Calculated properties

With HSE06//r²SCAN+rVV10, we obtain for the reaction O(surface) + 2 HBr(g) → 2 Br(surface) + H2O(g) on m-ZrO₂(1̄11), clean before modification, with 5.3 O nm⁻² converted to 2 Br each (simulation cell with a 1.33 nm² cross-section parallel to the surface) (remark: not checked against measurements; a rebuilt layer, which a real surface needn't reach) a mean ΔE_rxn from zero up to this coverage of -0.71 eV and an incremental reaction energy, averaged from 3.0 per nm² up to this coverage of 0.36 eV.

With rev-vdW-DF2//r²SCAN+rVV10, we obtain for the reaction O(surface) + Br2(g) → 2 Br(surface) + 1/2 O2(g) on originally bare (0001) face of alpha-Al₂O₃ with 5.1 oxygen atoms removed per square nanometer and 2 Br put in place of each (simulation cell with a 1.37 nm² cross-section parallel to the surface) (remark: not checked against measurements; a rebuilt layer, which a real surface needn't reach) a mean ΔE_rxn from zero up to this coverage of 0.83 eV.

Calculations on the reaction HF(g) → HF(surface, split or whole) on Si(110), each top Si atom capped by one H, after adsorption of 0.8 HF nm⁻² (simulation cell with a 1.25 nm² cross-section parallel to the surface) with RPBE//r²SCAN+rVV10 (remark: r2SCAN+rVV10 missed its lab check on metals; a rebuilt layer, which a real surface needn't reach) yield a mean ΔE_rxn from zero up to this coverage of -0.40 eV.

Calculations on the reaction OH(surface) + 1/2 F2(g) → F(surface) + 1/2 O2(g) + 1/2 H2(g) on a-HfO₂, initial OH density 6.7 nm⁻², OH → F exchange 0.8 nm⁻² (simulation cell with a 1.20 nm² cross-section parallel to the surface) with HSE06//r²SCAN+rVV10 (remark: not checked against measurements; one patch of a glass that a learned potential made) yield a mean ΔE_rxn from zero up to this coverage of -1.06 eV.

With HSE06//r²SCAN+rVV10, we obtain for the reaction F(g) → F(surface) on bare buckled-dimer Ge(100), p(2×2) cell, following fluorine adsorption to 6.3 × 10¹⁴ cm⁻² (simulation cell with a 1.28 nm² cross-section parallel to the surface) (remark: r2SCAN+rVV10 missed its lab check on metals) a mean ΔE_rxn from zero up to this coverage of -4.41 eV.

With RPBE//r²SCAN+rVV10, we obtain for the reaction Cl(g) → Cl(surface) on Cl-covered RuAl(110) at a coverage of 8.0 Cl atoms/nm², starting from the clean surface (simulation cell with a 1.00 nm² cross-section parallel to the surface) (remark: r2SCAN+rVV10 missed its lab check; r2SCAN+rVV10's magnetism here may be an artefact) a mean ΔE_rxn from zero up to this coverage of -2.99 eV.

Calculations on the reaction HF(g) → F(surface) + 1/2 H2(g) on initially bare Si0.5Ge0.5(100), with buckled dimers (p(2×2)), after adsorbing 8.2 F per nm² (simulation cell with a 1.23 nm² cross-section parallel to the surface) with r²SCAN+rVV10 (remark: this method missed its lab check on metals; a rebuilt layer, which a real surface needn't reach; one random arrangement of the alloy) yield a mean ΔE_rxn from zero up to this coverage of -1.73 eV.

Calculations on the reaction Cl(g) → Cl(surface) on Cl-covered Cu(100) at a coverage of 7.9 Cl atoms/nm², starting from the clean surface (simulation cell with a 1.01 nm² cross-section parallel to the surface) with rev-vdW-DF2//r²SCAN+rVV10 (remark: r2SCAN+rVV10 missed its lab check) yield a mean ΔE_rxn from zero up to this coverage of -3.46 eV.

With HSE06//r²SCAN+rVV10, we obtain for the reaction N(surface) + 3/2 F2(g) → 3 F(surface) + 1/2 N2(g) on reconstructed, initially clean β-Si₃N₄(0001) slab with 3 F substituted for each of 2.7 N atoms per nm² (simulation cell with a 1.50 nm² cross-section parallel to the surface) (remark: not checked against measurements; a rebuilt layer, which a real surface needn't reach; its edge-sharing tetrahedra may be unusually reactive; this coverage is unstable against its neighbours, or a lower structure was missed) a mean ΔE_rxn from zero up to this coverage of -14.87 eV.

Calculations on the reaction HF(g) → F(surface) + 1/2 H2(g) on F-covered Al(111) at a coverage of 10.9 F atoms/nm², starting from the clean surface (simulation cell with a 0.83 nm² cross-section parallel to the surface) with RPBE//r²SCAN+rVV10 (remark: r2SCAN+rVV10 missed its lab check; a rebuilt layer, which a real surface needn't reach) yield a mean ΔE_rxn from zero up to this coverage of -1.39 eV.

Calculations on the reaction OH(surface) + 1/2 Cl2(g) → Cl(surface) + 1/2 O2(g) + 1/2 H2(g) on hydroxylated anatase TiO₂(001) (4.7 terminal OH nm⁻²) after exchange of 1.6 OH nm⁻² for Cl (simulation cell with a 1.28 nm² cross-section parallel to the surface) with HSE06//r²SCAN+rVV10 (remark: not checked against measurements) yield a mean ΔE_rxn from zero up to this coverage of 1.59 eV.

Calculations on the reaction O(surface) + 2 HF(g) → 2 F(surface) + H2O(g) on initially bare amorphous InGaZnO₄ surface after substitution of 2 F for each of 1.7 O atoms per nm² (simulation cell with a 1.16 nm² cross-section parallel to the surface) with rev-vdW-DF2//r²SCAN+rVV10 (remark: not checked against measurements; one patch of a glass that a learned potential made) yield a mean ΔE_rxn from zero up to this coverage of -1.76 eV and an incremental reaction energy, averaged from 0.9 per nm² up to this coverage of -1.77 eV.

Calculations on the reaction HF(g) → HF(surface, split or whole) on initially bare GaAs(110), after adsorbing 2.2 HF per nm² (1.35 nm² cell) with HSE06//r²SCAN+rVV10 (remark: r2SCAN+rVV10 missed its lab check on metals) yield a mean ΔE_rxn from zero up to this coverage of -0.80 eV and an incremental reaction energy, averaged from 0.7 per nm² up to this coverage of -0.85 eV.

Calculations on the reaction HI(g) → I(surface) + 1/2 H2(g) on I-covered NiAl(110) at a coverage of 8.7 I atoms/nm², starting from the clean surface (simulation cell with a 0.92 nm² cross-section parallel to the surface) with rev-vdW-DF2//r²SCAN+rVV10 (remark: r2SCAN+rVV10 missed its lab check; a rebuilt layer, which a real surface needn't reach) yield a mean ΔE_rxn from zero up to this coverage of -1.24 eV.

With RPBE//r²SCAN+rVV10, we obtain for the reaction 1/2 Cl2(g) → Cl(surface) on Cl-covered W(110) at a coverage of 14.2 Cl atoms/nm², starting from the clean surface (simulation cell with a 0.85 nm² cross-section parallel to the surface) (remark: r2SCAN+rVV10 missed its lab check; a rebuilt layer, which a real surface needn't reach) a mean ΔE_rxn from zero up to this coverage of -1.54 eV and an incremental reaction energy, averaged from 10.6 per nm² up to this coverage of -0.61 eV.

With RPBE//r²SCAN+rVV10, we obtain for the reaction I(g) → I(surface) on I-covered Pt(111) at a coverage of 7.5 I atoms/nm², starting from the clean surface (simulation cell with a 0.80 nm² cross-section parallel to the surface) (remark: r2SCAN+rVV10 missed its lab check; a rebuilt layer, which a real surface needn't reach; r2SCAN+rVV10's magnetism here may be an artefact) a mean ΔE_rxn from zero up to this coverage of -1.65 eV.

With RPBE//r²SCAN+rVV10, we obtain for the reaction 1/2 F2(g) → F(surface) on initially bare Ir(111), after adsorbing 23.6 F per nm² (0.76 nm² cell) (remark: r2SCAN+rVV10 missed its lab check; a rebuilt layer, which a real surface needn't reach) a mean ΔE_rxn from zero up to this coverage of -1.83 eV and an incremental reaction energy, averaged from 15.7 per nm² up to this coverage of -1.45 eV.

Calculations on the reaction N(g) → N(surface) on N-covered Ru(0001) at a coverage of 11.9 N atoms/nm², starting from the clean surface (simulation cell with a 0.76 nm² cross-section parallel to the surface) with r²SCAN+rVV10 (remark: this method missed its lab check; a rebuilt layer, which a real surface needn't reach) yield a mean ΔE_rxn from zero up to this coverage of -5.18 eV.

Calculations on the reaction H(g) → H(surface) on H-covered AlN(101̄0) at a coverage of 13.0 H atoms/nm², starting from the clean surface (simulation cell with a 0.93 nm² cross-section parallel to the surface) with RPBE//r²SCAN+rVV10 (remark: not checked against measurements) yield a mean ΔE_rxn from zero up to this coverage of -2.98 eV.

Calculations on the reaction O(surface) + 2 HF(g) → 2 F(surface) + H2O(g) on pre-fluorinated wurtzite ZnO(101̄0) (rearranged, F-bearing) that has lost 1.5 O/nm² and gained 2 F in place of each lost atom (simulation cell with a 1.34 nm² cross-section parallel to the surface) with RPBE//r²SCAN+rVV10 (remark: not checked against measurements; a rebuilt layer, which a real surface needn't reach) yield a mean ΔE_rxn from zero up to this coverage of -0.99 eV and an incremental reaction energy, averaged from 0.7 per nm² up to this coverage of -1.36 eV.

Calculations on the reaction Cl(g) → Cl(surface) on initially bare Pd(110), after adsorbing 2.3 Cl per nm² (0.86 nm² cell) with rev-vdW-DF2//r²SCAN+rVV10 (remark: r2SCAN+rVV10 missed its lab check; its electronic state is in doubt; r2SCAN+rVV10's magnetism here may be an artefact) yield a mean ΔE_rxn from zero up to this coverage of -3.36 eV.

Calculations on the reaction 1/2 F2(g) → F(surface) on F-covered Mo(100) at a coverage of 5.1 F atoms/nm², starting from the clean surface (simulation cell with a 0.79 nm² cross-section parallel to the surface) with RPBE//r²SCAN+rVV10 (remark: r2SCAN+rVV10 missed its lab check; r2SCAN+rVV10's magnetism here may be an artefact) yield a mean ΔE_rxn from zero up to this coverage of -4.00 eV and an incremental reaction energy, averaged from 2.5 per nm² up to this coverage of -4.00 eV.